ωB97M-V//ωB97X-D3(BJ) predicts that the gas-phase ion-pair formation e⁻ + Zr(vinyl)4 → Zr(vinyl)3⁺ (rearranged) + C2H3⁻ + e⁻ (remark: not checked against measurements) has a 0 K thermochemical threshold energy of 8.21 eV.
ωB97M-V//ωB97X-D3(BJ) predicts that the gas-phase dissociative ionization e⁻ + InFBr2 → InBr2 + F⁺ + 2 e⁻ (remark: not checked against measurements) has a 0 K thermochemical threshold energy of 21.90 eV.
B2GP-PLYP-D3(BJ)//ωB97X-D3(BJ) predicts that the NbCl⁺ + F + 2e⁻ channel in electron ionization of gaseous NbFCl (remark: not checked against measurements) has a 0 K thermochemical threshold energy of 13.63 eV.
CCSD(T)//ωB97X-D3(BJ) gives the gas-phase ion-pair formation e⁻ + TeH(tBu) → TeH⁻ + tBu⁺ + e⁻ (remark: not checked against measurements) a 0 K thermochemical threshold energy of 6.83 eV.
PBE0-D3(BJ)//ωB97X-D3(BJ) predicts that the reaction ZrCl<sub>4</sub>(CO)(g) + e⁻ → ZrCl<sub>4</sub>⁻(g) + CO(g) (remark: not checked against measurements) has a 0 K thermochemical threshold energy of -1.31 eV.
ωB97M-V//ωB97X-D3(BJ) gives the gas-phase dissociative electron attachment e⁻ + Ru(O2CH)2 → Ru(O2CH) + O2CH⁻ (remark: not checked against measurements) a 0 K thermochemical threshold energy of 0.99 eV.
r²SCAN-D4//ωB97X-D3(BJ) gives gas-phase negative ion formation via e⁻ + AlH(SH) → Al(SH) + H⁻ (remark: not checked against measurements) a 0 K thermochemical threshold energy of 1.35 eV.
r²SCAN-D4//ωB97X-D3(BJ) predicts that electron-impact ion-pair formation from gas-phase WOS<sub>2</sub> giving WOS⁺ and S⁻ (remark: not checked against measurements) has a 0 K thermochemical threshold energy of 10.99 eV.
PBE0-D3(BJ)//ωB97X-D3(BJ) predicts that the gas-phase dissociative electron attachment e⁻ + Ta(tBu)F4 → Ta(tBu)F3 + F⁻ (remark: not checked against measurements) has a 0 K thermochemical threshold energy of 2.73 eV.
r²SCAN-D4//ωB97X-D3(BJ) predicts that the gas-phase dissociative electron attachment e⁻ + GaMe2(StBu) → GaMe(StBu)⁻ + CH3 (remark: not checked against measurements) has a 0 K thermochemical threshold energy of 1.36 eV.
r²SCAN-D4//ωB97X-D3(BJ) gives the gas-phase dissociative ionization e⁻ + SiH2(NMe3) → SiH(NMe3)⁺ + H + 2 e⁻ (remark: not checked against measurements) a 0 K thermochemical threshold energy of 9.33 eV.
CCSD(T)//ωB97X-D3(BJ) predicts that the gas-phase dissociative electron attachment e⁻ + RuHF2 → RuHF⁻ + F (remark: not checked against measurements) has a 0 K thermochemical threshold energy of 2.88 eV.
r²SCAN-D4//ωB97X-D3(BJ) gives the reaction Pt(CO)<sub>2</sub>(PH<sub>3</sub>)(g) + e⁻ → Pt(CO)(PH<sub>3</sub>)⁻(g) + CO(g) (remark: not checked against measurements) a 0 K thermochemical threshold energy of 0.92 eV.
PBE0-D3(BJ)//ωB97X-D3(BJ) predicts that electron-induced ion-pair dissociation of gaseous B<sub>2</sub>Br<sub>4</sub> into BBr<sub>2</sub>⁺ and BBr<sub>2</sub>⁻ (parent molecule: diboron tetrabromide) (remark: not checked against measurements) has a 0 K thermochemical threshold energy of 9.97 eV.
r²SCAN-D4//ωB97X-D3(BJ) predicts that the gas-phase dissociative ionization e⁻ + tBuNH2 → CH3C(CH2)(CH3)NH2⁺ (rearranged) + H + 2 e⁻ (parent molecule: tert-butylamine) has a 0 K thermochemical threshold energy of 9.04 eV.
r²SCAN-D4//ωB97X-D3(BJ) gives the gas-phase dissociative electron attachment e⁻ + GaCl2(OH) → GaCl2 + OH⁻ (remark: not checked against measurements) a 0 K thermochemical threshold energy of 2.46 eV.
CCSD(T)//ωB97X-D3(BJ) gives the gas-phase dissociative electron attachment e⁻ + ZrMeF → ZrMe⁻ + F (remark: not checked against measurements; a ground state's spin is unsure) a 0 K thermochemical threshold energy of 5.93 eV.
ωB97M-V//ωB97X-D3(BJ) predicts that the gas-phase dissociative ionization e⁻ + GaMe3(NMe3) → GaMe2(NMe3)⁺ + CH3 + 2 e⁻ (remark: not checked against measurements) has a 0 K thermochemical threshold energy of 8.06 eV.
PBE0-D3(BJ)//ωB97X-D3(BJ) predicts that gas-phase negative ion formation via e⁻ + HfF<sub>4</sub>(CO) → HfF<sub>3</sub>(CO) + F⁻ (remark: not checked against measurements) has a 0 K thermochemical threshold energy of 3.01 eV.
PBE0-D3(BJ)//ωB97X-D3(BJ) predicts that the gas-phase ion-pair formation e⁻ + PH2Me → PHMe⁺ + H⁻ + e⁻ (remark: not checked against measurements) has a 0 K thermochemical threshold energy of 11.50 eV.
r²SCAN-D4//ωB97X-D3(BJ) gives the gas-phase dissociative ionization e⁻ + SnMe3(NHMe) → SnMe2(NHMe)⁺ + CH3 + 2 e⁻ (remark: not checked against measurements) a 0 K thermochemical threshold energy of 8.65 eV.
PBE0-D3(BJ)//ωB97X-D3(BJ) predicts that electron-impact ion-pair formation from gas-phase AuCl(PF<sub>3</sub>) giving Au(PF<sub>3</sub>)⁺ and Cl⁻ (remark: not checked against measurements) has a 0 K thermochemical threshold energy of 8.22 eV.
PBE0-D3(BJ)//ωB97X-D3(BJ) predicts that the gas-phase dissociative ionization e⁻ + CuCp(thf) → Cu(thf) + Cp⁺ + 2 e⁻ (thf: tetrahydrofuran) (remark: not checked against measurements) has a 0 K thermochemical threshold energy of 11.20 eV.
PBE0-D3(BJ)//ωB97X-D3(BJ) gives the gas-phase dissociative electron attachment e⁻ + TeMe(CF3) → TeMe⁻ + CF3 (remark: not checked against measurements) a 0 K thermochemical threshold energy of 0.54 eV.
r²SCAN-D4//ωB97X-D3(BJ) gives the Mo(CO)₅⁻ + C₂H₄⁺ ion-pair channel of gas-phase Mo(C₂H₄)(CO)₅ under electron impact (remark: not checked against measurements) a 0 K thermochemical threshold energy of 9.22 eV.
PBE0-D3(BJ)//ωB97X-D3(BJ) gives the gas-phase dissociative ionization e⁻ + InMe2(NMe2) → InMe(NMe2) + CH3⁺ + 2 e⁻ (remark: not checked against measurements) a 0 K thermochemical threshold energy of 12.62 eV.
PBE0-D3(BJ)//ωB97X-D3(BJ) gives electron-impact ion-pair formation from gas-phase Zr(SiH<sub>3</sub>)<sub>4</sub> yielding rearranged Zr(SiH<sub>3</sub>)<sub>3</sub>⁺ and the SiH<sub>3</sub>⁻ anion (remark: not checked against measurements) a 0 K thermochemical threshold energy of 6.60 eV.
CCSD(T)//ωB97X-D3(BJ) predicts that gas-phase negative ion formation via e⁻ + SiCl<sub>2</sub>BrI → SiClBrI + Cl⁻ (remark: not checked against measurements) has a 0 K thermochemical threshold energy of 0.95 eV.
r²SCAN-D4//ωB97X-D3(BJ) predicts that Br⁺ fragment ion production via e⁻ + HfBr<sub>4</sub> → HfBr<sub>3</sub> + Br⁺ + 2e⁻ in the gas phase (remark: not checked against measurements) has a 0 K thermochemical threshold energy of 16.38 eV.
ωB97M-V//ωB97X-D3(BJ) predicts that ZnF(g) + e⁻ → Zn(g) + F⁻(g) (remark: not checked against measurements) has a 0 K thermochemical threshold energy of -0.45 eV.
ωB97M-V//ωB97X-D3(BJ) gives the gas-phase dissociative ionization e⁻ + SiEtCl3 → SiEtCl2⁺ + Cl + 2 e⁻ (remark: not checked against measurements) a 0 K thermochemical threshold energy of 11.91 eV.
B2GP-PLYP-D3(BJ)//ωB97X-D3(BJ) gives the gas-phase dissociative ionization e⁻ + FeBr(CO) → FeBr⁺ + CO + 2 e⁻ (remark: not checked against measurements) a 0 K thermochemical threshold energy of 9.74 eV.